Relaxed structures from a DFT study of the Ge vacancy at the 90° Shockley partial in Ge (Fd-3m)

They can include metastable forms and reference structures, such as a clean host or a free molecule. Learned potentials proposed many of the starting structures, and made any amorphous part.

The defect in the dipole's cell (Ge575), relaxed in r2SCAN:
575
Lattice="19.6666 -19.7399 -0.006 21.9507 19.7399 -0.0039 0 0 16.0607" pbc="T T T"
Ge 17.163 -13.576 0.043
Ge 24.1 -13.554 0.037
Ge 19.479 -12.747 0.033
Ge 26.368 -12.681 0.026
Ge 12.452 -10.292 0.033
Ge 14.79 -9.456 -0.002
Ge 10.134 -6.043 0.048
Ge 27.413 9.458 -0.001
Ge 29.753 10.288 0.034
Ge 22.713 12.744 0.029
Ge 18.095 13.575 0.02
Ge 25.024 13.567 0.042
Ge 21.928 -16.855 0.095
Ge 17.251 -16.041 0.08
Ge 7.802 -6.947 0.053
Ge 10.123 -3.518 0.069
Ge 33.184 -2.959 0.083
Ge 5.275 -2.868 0.109
Ge 39.515 -0.423 0.129
Ge 37.086 0.387 0.149
Ge 36.881 2.859 0.088
Ge 9.037 3.036 0.113
Ge 32.05 3.521 0.092
Ge 4.531 3.732 0.097
Ge 32.062 6.045 0.06
Ge 34.395 6.94 0.05
Ge 17.989 16.025 0.076
Ge 24.919 16.028 0.084
Ge 20.258 16.869 0.075
Ge 2.574 0.424 0.191
Ge 4.933 -0.408 0.262
Ge 9.486 0.657 0.544
Ge 32.648 -0.618 0.662
Ge 11.865 0.671 1.488
Ge 30.304 -0.657 1.593
Ge 16.454 -0.412 1.764
Ge 23.4 -0.404 1.845
Ge 18.818 0.414 1.829
Ge 25.752 0.431 1.805
Ge 29.775 -10.217 1.934
Ge 32.091 -7.081 1.927
Ge 25.227 -6.992 1.942
Ge 20.67 -6.162 1.941
Ge 27.525 -6.189 1.919
Ge 27.583 -3.755 1.889
Ge 20.786 -3.699 1.902
Ge 13.734 -3.629 1.898
Ge 29.885 -3.044 1.873
Ge 16.139 -2.863 1.892
Ge 23.122 -2.857 1.892
Ge 19.099 2.868 1.888
Ge 26.063 2.88 1.914
Ge 12.305 3.055 1.86
Ge 21.433 3.705 1.904
Ge 28.457 3.658 1.935
Ge 14.618 3.763 1.873
Ge 14.674 6.206 1.911
Ge 21.543 6.166 1.94
Ge 16.972 7.017 1.925
Ge 10.117 7.108 1.934
Ge 12.432 10.245 1.937
Ge 20.649 -13.569 2.047
Ge 15.987 -12.75 2.048
Ge 22.944 -12.735 2.037
Ge 15.969 -10.276 2.01
Ge 22.911 -10.279 1.993
Ge 18.299 -9.456 1.995
Ge 11.288 -9.428 2.044
Ge 25.202 -9.435 1.98
Ge 18.338 -6.99 1.952
Ge 11.306 -6.915 2.044
Ge 34.359 -6.23 2.012
Ge 13.666 -6.117 1.958
Ge 28.534 6.137 1.978
Ge 7.846 6.262 2.045
Ge 23.872 6.996 1.955
Ge 30.917 9.431 2.047
Ge 16.989 9.47 1.951
Ge 23.908 9.461 1.992
Ge 19.289 10.286 1.982
Ge 26.237 10.282 2.009
Ge 19.248 12.74 2.02
Ge 26.215 12.755 2.044
Ge 21.54 13.574 2.035
Ge 18.452 -16.856 2.094
Ge 20.749 -16.026 2.09
Ge 13.662 -13.589 2.068
Ge 6.591 -6.147 2.066
Ge 34.305 -3.799 2.067
Ge 6.511 -3.67 2.102
Ge 36.527 -2.885 2.099
Ge 8.829 -2.767 2.115
Ge 40.668 0.416 2.14
Ge 33.367 2.786 2.136
Ge 5.682 2.899 2.115
Ge 35.686 3.677 2.1
Ge 7.904 3.83 2.108
Ge 30.896 6.922 2.055
Ge 21.43 16.031 2.078
Ge 23.722 16.859 2.092
Ge 1.425 -0.422 2.168
Ge 36.137 -0.436 2.27
Ge 6.047 0.447 2.291
Ge 8.428 -0.322 2.48
Ge 33.775 0.359 2.54
Ge 12.932 -0.308 3.575
Ge 29.263 0.323 3.647
Ge 15.335 0.429 3.749
Ge 19.932 -0.417 3.849
Ge 26.873 -0.413 3.785
Ge 28.626 -9.441 3.945
Ge 28.632 -7.023 3.929
Ge 30.947 -6.318 3.924
Ge 24.117 -6.146 3.945
Ge 30.948 -3.917 3.895
Ge 17.289 -3.698 3.907
Ge 24.223 -3.687 3.908
Ge 19.651 -2.873 3.906
Ge 26.539 -2.862 3.887
Ge 12.564 -2.761 3.898
Ge 22.284 0.429 3.859
Ge 29.638 2.776 3.922
Ge 15.668 2.879 3.875
Ge 22.561 2.883 3.913
Ge 17.986 3.704 3.897
Ge 24.917 3.712 3.923
Ge 11.253 3.936 3.894
Ge 18.086 6.167 3.931
Ge 11.258 6.338 3.93
Ge 13.574 7.04 3.927
Ge 20.402 6.991 3.95
Ge 13.578 9.459 3.944
Ge 26.364 -12.688 4.041
Ge 19.46 -10.277 4.008
Ge 26.335 -10.254 3.992
Ge 14.794 -9.452 4.014
Ge 21.771 -9.447 3.996
Ge 14.828 -6.966 3.971
Ge 21.807 -6.986 3.956
Ge 17.183 -6.166 3.955
Ge 25.024 6.178 3.963
Ge 27.374 6.985 3.984
Ge 20.434 9.449 3.983
Ge 27.41 9.465 4.018
Ge 15.869 10.267 3.977
Ge 22.744 10.282 4.001
Ge 15.841 12.699 4.014
Ge 22.712 12.745 4.036
Ge 18.109 13.562 4.037
Ge 21.921 -16.857 4.105
Ge 17.278 -16.024 4.103
Ge 17.178 -13.562 4.062
Ge 24.096 -13.559 4.052
Ge 19.489 -12.739 4.051
Ge 12.454 -10.287 4.052
Ge 7.801 -6.946 4.073
Ge 10.134 -6.043 4.065
Ge 10.122 -3.517 4.086
Ge 33.168 -3.008 4.087
Ge 5.276 -2.866 4.118
Ge 36.921 2.876 4.119
Ge 9.034 3.032 4.128
Ge 32.079 3.527 4.111
Ge 4.526 3.727 4.11
Ge 32.07 6.047 4.076
Ge 34.404 6.948 4.07
Ge 29.753 10.287 4.055
Ge 25.023 13.569 4.053
Ge 18.014 16.014 4.092
Ge 24.921 16.031 4.092
Ge 20.279 16.862 4.102
Ge 39.621 -0.419 4.188
Ge 2.558 0.42 4.186
Ge 37.272 0.417 4.239
Ge 4.922 -0.408 4.263
Ge 32.721 -0.641 4.599
Ge 9.482 0.654 4.561
Ge 11.86 0.67 5.506
Ge 30.353 -0.651 5.561
Ge 16.457 -0.411 5.786
Ge 25.766 0.427 5.816
Ge 29.773 -10.223 5.949
Ge 32.089 -7.087 5.94
Ge 27.531 -6.181 5.932
Ge 20.781 -3.698 5.921
Ge 27.595 -3.741 5.899
Ge 13.735 -3.629 5.916
Ge 29.908 -3.037 5.884
Ge 16.141 -2.863 5.91
Ge 23.113 -2.856 5.912
Ge 23.409 -0.404 5.861
Ge 18.822 0.417 5.855
Ge 19.097 2.874 5.906
Ge 26.071 2.877 5.922
Ge 12.303 3.053 5.878
Ge 28.469 3.649 5.93
Ge 21.432 3.707 5.925
Ge 14.616 3.76 5.893
Ge 14.674 6.202 5.933
Ge 16.977 6.999 5.95
Ge 10.115 7.103 5.949
Ge 15.97 -10.277 6.027
Ge 22.914 -10.275 6.009
Ge 18.299 -9.457 6.012
Ge 25.206 -9.431 5.996
Ge 18.338 -6.99 5.97
Ge 25.231 -6.986 5.957
Ge 34.366 -6.255 6.02
Ge 20.668 -6.161 5.96
Ge 13.666 -6.118 5.976
Ge 28.538 6.13 5.984
Ge 21.54 6.17 5.959
Ge 23.869 6.998 5.974
Ge 17.002 9.444 5.981
Ge 23.904 9.464 6.009
Ge 12.43 10.24 5.95
Ge 19.297 10.274 5.996
Ge 26.233 10.286 6.028
Ge 19.267 12.725 6.03
Ge 18.471 -16.852 6.118
Ge 20.762 -16.02 6.11
Ge 13.665 -13.597 6.086
Ge 20.655 -13.564 6.065
Ge 15.99 -12.752 6.066
Ge 22.949 -12.731 6.054
Ge 11.288 -9.43 6.063
Ge 11.306 -6.916 6.062
Ge 6.585 -6.14 6.08
Ge 34.308 -3.829 6.061
Ge 6.504 -3.664 6.118
Ge 36.532 -2.906 6.1
Ge 8.825 -2.765 6.131
Ge 5.676 2.897 6.129
Ge 35.694 3.667 6.123
Ge 7.9 3.826 6.123
Ge 7.843 6.258 6.061
Ge 30.904 6.902 6.078
Ge 30.92 9.42 6.068
Ge 26.21 12.759 6.06
Ge 21.555 13.566 6.051
Ge 21.457 16.022 6.093
Ge 23.741 16.857 6.109
Ge 1.474 -0.421 6.2
Ge 40.749 0.427 6.182
Ge 33.378 2.76 6.157
Ge 36.181 -0.454 6.266
Ge 6.03 0.443 6.303
Ge 8.418 -0.322 6.495
Ge 33.818 0.323 6.512
Ge 12.929 -0.309 7.589
Ge 29.302 0.34 7.638
Ge 26.91 -0.411 7.79
Ge 15.329 0.427 7.764
Ge 28.634 -7.02 7.942
Ge 30.947 -6.315 7.936
Ge 30.962 -3.916 7.909
Ge 17.291 -3.698 7.926
Ge 24.23 -3.682 7.921
Ge 19.655 -2.871 7.928
Ge 26.547 -2.853 7.897
Ge 12.561 -2.761 7.913
Ge 19.954 -0.416 7.873
Ge 22.319 0.425 7.889
Ge 29.646 2.785 7.925
Ge 15.667 2.876 7.892
Ge 22.571 2.882 7.93
Ge 17.986 3.701 7.918
Ge 24.929 3.705 7.94
Ge 11.252 3.939 7.911
Ge 11.257 6.343 7.947
Ge 13.572 7.048 7.947
Ge 19.461 -10.279 8.025
Ge 26.338 -10.251 8.008
Ge 14.791 -9.459 8.031
Ge 21.774 -9.446 8.013
Ge 28.627 -9.438 7.959
Ge 14.827 -6.97 7.989
Ge 21.811 -6.984 7.973
Ge 17.182 -6.168 7.973
Ge 24.123 -6.141 7.961
Ge 18.088 6.162 7.957
Ge 25.027 6.173 7.978
Ge 20.401 6.993 7.97
Ge 27.379 6.975 7.996
Ge 13.575 9.472 7.965
Ge 20.435 9.452 8.006
Ge 27.41 9.46 8.031
Ge 15.872 10.264 7.995
Ge 22.745 10.283 8.022
Ge 15.852 12.697 8.026
Ge 18.125 13.544 8.039
Ge 21.926 -16.856 8.128
Ge 17.278 -16.031 8.123
Ge 17.177 -13.57 8.079
Ge 24.098 -13.557 8.069
Ge 19.49 -12.742 8.069
Ge 26.366 -12.685 8.057
Ge 12.453 -10.297 8.07
Ge 7.798 -6.94 8.083
Ge 10.132 -6.041 8.079
Ge 10.12 -3.516 8.1
Ge 33.196 -3.049 8.077
Ge 5.275 -2.866 8.142
Ge 36.924 2.852 8.139
Ge 9.032 3.036 8.144
Ge 4.53 3.729 8.129
Ge 32.078 6.008 8.103
Ge 34.4 6.929 8.087
Ge 29.749 10.295 8.063
Ge 22.713 12.744 8.06
Ge 25.023 13.57 8.075
Ge 18.046 15.987 8.077
Ge 24.92 16.031 8.117
Ge 20.3 16.856 8.104
Ge 39.647 -0.425 8.192
Ge 2.57 0.422 8.226
Ge 37.304 0.399 8.232
Ge 32.094 3.454 8.158
Ge 4.929 -0.406 8.296
Ge 32.808 -0.679 8.587
Ge 9.477 0.656 8.575
Ge 30.433 -0.616 9.543
Ge 11.858 0.67 9.519
Ge 16.453 -0.412 9.796
Ge 27.543 -6.163 9.944
Ge 20.793 -3.699 9.939
Ge 27.608 -3.726 9.907
Ge 13.733 -3.629 9.93
Ge 29.912 -2.984 9.874
Ge 16.137 -2.863 9.925
Ge 23.135 -2.854 9.935
Ge 23.468 -0.406 9.893
Ge 18.816 0.416 9.864
Ge 25.86 0.416 9.863
Ge 19.101 2.87 9.922
Ge 26.088 2.873 9.941
Ge 12.302 3.053 9.893
Ge 21.435 3.708 9.938
Ge 14.616 3.76 9.907
Ge 14.674 6.202 9.947
Ge 15.955 -10.302 10.042
Ge 22.92 -10.272 10.026
Ge 29.778 -10.206 9.966
Ge 18.29 -9.471 10.027
Ge 25.212 -9.422 10.011
Ge 32.092 -7.051 9.962
Ge 18.335 -6.998 9.985
Ge 25.242 -6.977 9.973
Ge 34.379 -6.26 10.033
Ge 20.67 -6.164 9.976
Ge 13.664 -6.117 9.99
Ge 28.482 3.637 9.95
Ge 28.542 6.122 9.999
Ge 21.542 6.17 9.974
Ge 16.975 7.006 9.97
Ge 23.872 6.997 9.988
Ge 10.118 7.115 9.968
Ge 16.997 9.454 10.006
Ge 23.907 9.462 10.025
Ge 12.43 10.264 9.973
Ge 19.294 10.281 10.018
Ge 26.236 10.282 10.042
Ge 18.466 -16.86 10.14
Ge 20.759 -16.023 10.129
Ge 13.632 -13.661 10.099
Ge 20.655 -13.565 10.083
Ge 15.965 -12.79 10.081
Ge 22.95 -12.729 10.071
Ge 11.287 -9.427 10.074
Ge 11.305 -6.914 10.074
Ge 6.587 -6.144 10.098
Ge 34.332 -3.832 10.076
Ge 6.507 -3.667 10.136
Ge 36.584 -2.948 10.08
Ge 8.826 -2.765 10.148
Ge 5.683 2.902 10.148
Ge 35.65 3.567 10.143
Ge 7.905 3.834 10.141
Ge 7.848 6.268 10.077
Ge 30.897 6.925 10.07
Ge 30.916 9.435 10.069
Ge 19.257 12.733 10.058
Ge 26.212 12.756 10.077
Ge 21.548 13.568 10.073
Ge 21.44 16.024 10.119
Ge 23.729 16.858 10.134
Ge 36.253 -0.514 10.243
Ge 1.453 -0.42 10.232
Ge 40.711 0.414 10.222
Ge 33.343 2.538 10.232
Ge 6.043 0.449 10.326
Ge 8.425 -0.321 10.514
Ge 33.86 -0.085 10.681
Ge 12.929 -0.308 11.602
Ge 29.534 0.312 11.736
Ge 27.05 -0.422 11.845
Ge 15.329 0.427 11.777
Ge 31.009 -6.158 11.946
Ge 17.289 -3.699 11.938
Ge 24.258 -3.677 11.944
Ge 31.078 -3.695 11.896
Ge 19.652 -2.873 11.938
Ge 26.591 -2.851 11.928
Ge 12.561 -2.76 11.928
Ge 33.286 -2.609 11.919
Ge 19.944 -0.418 11.875
Ge 22.303 0.426 11.882
Ge 15.668 2.876 11.906
Ge 22.572 2.882 11.94
Ge 17.987 3.701 11.931
Ge 11.254 3.939 11.926
Ge 19.458 -10.282 12.04
Ge 26.365 -10.215 12.022
Ge 14.791 -9.458 12.043
Ge 21.773 -9.445 12.027
Ge 28.661 -9.377 11.974
Ge 14.827 -6.969 12.001
Ge 21.817 -6.982 11.988
Ge 28.691 -6.937 11.954
Ge 17.181 -6.168 11.986
Ge 24.133 -6.137 11.978
Ge 29.662 2.788 11.954
Ge 24.932 3.706 11.95
Ge 18.089 6.162 11.971
Ge 25.029 6.172 11.991
Ge 11.258 6.343 11.961
Ge 13.573 7.046 11.959
Ge 20.402 6.994 11.985
Ge 27.381 6.973 12.01
Ge 13.575 9.469 11.976
Ge 20.434 9.454 12.023
Ge 27.413 9.457 12.045
Ge 15.863 10.28 12.019
Ge 22.745 10.282 12.037
Ge 21.933 -16.85 12.144
Ge 17.262 -16.044 12.138
Ge 17.165 -13.582 12.095
Ge 24.111 -13.541 12.084
Ge 19.481 -12.747 12.082
Ge 26.381 -12.659 12.073
Ge 12.455 -10.291 12.078
Ge 7.8 -6.945 12.1
Ge 10.132 -6.042 12.094
Ge 10.121 -3.517 12.116
Ge 32.065 3.543 12.104
Ge 4.538 3.74 12.145
Ge 32.072 6.061 12.079
Ge 34.4 6.939 12.091
Ge 29.752 10.289 12.079
Ge 15.831 12.721 12.062
Ge 22.712 12.744 12.076
Ge 18.111 13.554 12.075
Ge 25.023 13.568 12.09
Ge 18.007 15.997 12.121
Ge 24.919 16.029 12.133
Ge 20.272 16.854 12.137
Ge 5.274 -2.866 12.157
Ge 39.594 -0.432 12.246
Ge 2.572 0.426 12.242
Ge 36.906 2.824 12.154
Ge 9.035 3.035 12.16
Ge 4.93 -0.406 12.31
Ge 37.212 0.362 12.292
Ge 9.483 0.656 12.591
Ge 11.862 0.671 13.535
Ge 30.612 -0.507 13.811
Ge 16.454 -0.413 13.809
Ge 25.81 0.416 13.825
Ge 20.786 -3.702 13.948
Ge 27.69 -3.685 13.936
Ge 13.734 -3.63 13.943
Ge 16.138 -2.864 13.938
Ge 23.124 -2.857 13.939
Ge 30.024 -2.917 13.94
Ge 23.434 -0.407 13.877
Ge 18.817 0.415 13.874
Ge 19.101 2.869 13.934
Ge 12.304 3.054 13.908
Ge 21.435 3.707 13.949
Ge 14.617 3.761 13.921
Ge 22.926 -10.264 14.038
Ge 29.779 -10.201 13.976
Ge 18.288 -9.47 14.041
Ge 25.222 -9.409 14.025
Ge 18.333 -6.999 13.998
Ge 25.263 -6.959 13.987
Ge 32.082 -7.041 13.954
Ge 20.666 -6.166 13.988
Ge 13.665 -6.118 14.003
Ge 27.572 -6.133 13.966
Ge 34.318 -6.126 14.012
Ge 34.244 -3.637 14.011
Ge 26.082 2.869 13.952
Ge 28.479 3.638 13.969
Ge 28.542 6.122 14.014
Ge 14.675 6.203 13.961
Ge 21.543 6.169 13.988
Ge 16.975 7.006 13.983
Ge 23.873 6.997 14.002
Ge 10.12 7.12 13.978
Ge 16.995 9.455 14.019
Ge 23.908 9.462 14.04
Ge 12.431 10.273 13.972
Ge 19.292 10.283 14.036
Ge 18.465 -16.856 14.149
Ge 20.759 -16.019 14.141
Ge 13.624 -13.645 14.109
Ge 20.657 -13.562 14.094
Ge 15.958 -12.783 14.093
Ge 22.953 -12.723 14.084
Ge 15.954 -10.298 14.056
Ge 11.287 -9.43 14.087
Ge 11.306 -6.917 14.088
Ge 6.588 -6.145 14.112
Ge 36.523 -2.878 14.122
Ge 33.244 2.715 14.142
Ge 35.617 3.594 14.133
Ge 7.849 6.269 14.09
Ge 30.902 6.912 14.091
Ge 30.918 9.425 14.087
Ge 26.237 10.281 14.056
Ge 19.254 12.735 14.078
Ge 26.213 12.754 14.091
Ge 21.547 13.567 14.089
Ge 21.436 16.022 14.134
Ge 23.726 16.857 14.147
Ge 6.508 -3.668 14.15
Ge 8.827 -2.766 14.163
Ge 35.87 -0.487 14.219
Ge 1.456 -0.421 14.243
Ge 40.717 0.422 14.23
Ge 5.685 2.902 14.162
Ge 7.907 3.835 14.154
Ge 6.044 0.448 14.34
Ge 33.133 0.206 14.42
Ge 8.426 -0.321 14.528
Ge 12.931 -0.309 15.617
Ge 29.242 0.341 15.729
Ge 26.865 -0.415 15.844
Ge 15.331 0.427 15.791
Ge 24.238 -3.686 15.947
Ge 26.561 -2.862 15.927
Ge 12.563 -2.761 15.942
Ge 19.942 -0.418 15.887
Ge 22.301 0.426 15.89
Ge 15.669 2.875 15.919
Ge 17.987 3.699 15.944
Ge 11.255 3.943 15.939
Ge 26.342 -10.246 16.037
Ge 21.771 -9.449 16.039
Ge 28.632 -9.43 15.99
Ge 14.826 -6.969 16.015
Ge 21.811 -6.987 15.999
Ge 28.642 -7.01 15.976
Ge 30.956 -6.305 15.972
Ge 17.181 -6.167 16
Ge 24.124 -6.144 15.987
Ge 30.981 -3.904 15.959
Ge 17.289 -3.699 15.952
Ge 19.652 -2.873 15.95
Ge 29.615 2.783 15.996
Ge 22.568 2.881 15.954
Ge 24.927 3.706 15.961
Ge 18.089 6.16 15.983
Ge 25.029 6.172 16.005
Ge 11.259 6.347 15.973
Ge 20.403 6.992 15.999
Ge 27.381 6.974 16.024
Ge 13.573 7.055 15.968
Ge 13.572 9.48 15.982
Ge 20.435 9.451 16.036
Ge 15.851 10.316 16.006
Ge 15.808 12.771 16.029
Ge 19.457 -10.283 16.052
Ge 22.746 10.282 16.051
